DFT results

Q: What does DFT-r2SCAN give for gamma′-TiNi$_3$?
A: The formation energy is -0.4 eV/atom.
Experiment gives TiNi3 (hexagonal, P63/mmc) a formation enthalpy of -33.5 kcal/mol (298 K).

Q: What does DFT-r2SCAN give for Y$_3$Zn$_2$Al$_2$Si$_4$As (R3m, #160)?
A: The formation energy is -0.6 eV/atom.

Task: estimate the r2SCAN+rVV10 result for bct tin (I4/mmm, #139).
Answer: formation energy 0.2 eV/atom
Measurements on it find a formation enthalpy of -0.5 kcal/mol (II).

Task: estimate the DFT-r2SCAN result for HfNbC (Pmn2$_1$, #31).
Answer: formation energy -0.6 eV/atom

Task: estimate the DFT-r2SCAN result for PdAs2O6 (P-31m).
Answer: formation energy -1.1 eV/atom

Task: estimate the DFT-r2SCAN result for TiMn2Co6Si3 (Immm).
Answer: formation energy -0.6 eV/atom

Q: What does r2SCAN+U give for FeTaO$_4$ (iron(III) tantalate) (P2$_1$/c, #14)?
A: The formation energy is -2.6 eV/atom.

Q: What does DFT-r2SCAN give for NaZnBr3 (R-3)?
A: The formation energy is -1.3 eV/atom.

Task: estimate the r2SCAN+rVV10 result for Na$_4$In$_3$AlTe$_8$ (Cc, #9).
Answer: formation energy -0.7 eV/atom

Q: What does DFT-r2SCAN give for Ta$_3$Be$_2$GaC (P3m1, #156)?
A: The formation energy is -0.2 eV/atom.

Task: estimate the r2SCAN+rVV10 result for CaCu$_2$Sn$_2$Te$_4$ (I-4m2, #119).
Answer: formation energy -0.5 eV/atom

Q: What does vdW-DF3-opt2 give for monoclinic TaS3 (P21/m)?
A: The formation energy is -0.9 eV/atom.

Task: estimate the DFT-r2SCAN result for LaTa$_3$O$_9$ (Pnma, #62).
Answer: formation energy -3.3 eV/atom

Q: What does DFT-r2SCAN give for MnO (manganese(II) oxide) (I-4m2, #119)?
A: The formation energy is -1.9 eV/atom.
Experiment gives MnO (cubic, Fm-3m) a formation enthalpy of -385 kJ/mol (298 K).

Q: What does DFT-r2SCAN give for YCoC (P4$_2$/mmc, #131)?
A: The formation energy is -0.3 eV/atom.

Task: estimate the r2SCAN+D4 result for C$_8$H$_{10}$BN (P2$_1$, #4).
Answer: formation energy 0.0 eV/atom